DFT results

- MnFeCo$_2$Pd$_2$Ni$_2$ (Pmmm), 1/1 superlattice: GGA-PBEsol mean distance from Mn to its 12 nearest neighbours 2.574 Å